According to DFT (r2SCAN), Nb on Zr's site next to a vacancy of O in monoclinic ZrO2 [P21/c] (in its lowest form at each charge) (remark: the supercell may bias an open shell's anisotropy; not checked against measurements) has a slope of the formation energy with tensile biaxial strain in the (001) plane (charge -1, Fermi level at the valence band top) of -29 meV/% and a slope of the formation energy with tensile strain under uniaxial stress along [100] (charge -1, Fermi level at the valence band top) of -43 meV/%. At the hybrid DFT (HSE06) level, C(O)-Hf(Si) in low quartz (silica) (in its lowest form at each charge) (remark: depends on the cell's size; the supercell may bias an open shell's anisotropy; not checked against measurements) shows a slope of the formation energy with tensile biaxial strain in the (001) plane (charge +1, Fermi level at the valence band top) of -87 meV/%, a slope of the formation energy with tensile strain under uniaxial stress along [100] (charge +1, Fermi level at the valence band top, minimum over orientations) of -128 meV/% and a slope of the formation energy with tensile strain under uniaxial stress along [100] (charge +1, Fermi level at the valence band top, maximum over orientations) of 55 meV/%. According to hybrid DFT (HSE06), Mg on Hf's site next to Ti on Hf's site in HfO2 [Pca21] (in its lowest form at each charge) (remark: the pair may not be bound; the supercell may bias an open shell's anisotropy; not checked against measurements) has a slope of the formation energy with tensile biaxial strain in the (001) plane (charge -3, Fermi level at the valence band top) of -35 meV/% and a slope of the formation energy with tensile strain under uniaxial stress along [100] (charge -3, Fermi level at the valence band top) of 38 meV/%. At the DFT (r2SCAN) level, C on O's site next to Ca on Ga's site in β-Ga2O3 [C2/m] (in its lowest form at each charge) (remark: the supercell may bias an open shell's anisotropy; not checked against measurements) shows a slope of the formation energy with tensile biaxial strain in the (001) plane (charge 0) of -206 meV/% and a slope of the formation energy with tensile strain under uniaxial stress along [100] (charge 0) of -16 meV/%. At the hybrid DFT (HSE06) level, N(O)-Sb(Sn) in rutile tin dioxide (in its lowest form at each charge) (remark: the supercell may bias an open shell's anisotropy; not checked against measurements) shows a slope of the formation energy with tensile biaxial strain in the (001) plane (charge +1, Fermi level at the valence band top) of 4 meV/% and a slope of the formation energy with tensile strain under uniaxial stress along [100] (charge +1, Fermi level at the valence band top) of 1 meV/%. According to DFT (r2SCAN), N(O)-N(O) in cuprite (cuprous oxide) (in its lowest form at each charge) (remark: the spin is unsure; the supercell may bias an open shell's anisotropy; not checked against measurements) has a slope of the formation energy with tensile biaxial strain in the (001) plane (charge +1, Fermi level at the valence band top, minimum over orientations) of -37 meV/%, a slope of the formation energy with tensile biaxial strain in the (001) plane (charge +1, Fermi level at the valence band top, maximum over orientations) of 56 meV/%, a slope of the formation energy with tensile strain under uniaxial stress along [110] (charge +1, Fermi level at the valence band top, minimum over orientations) of -12 meV/% and a slope of the formation energy with tensile strain under uniaxial stress along [110] (charge +1, Fermi level at the valence band top, maximum over orientations) of 12 meV/%.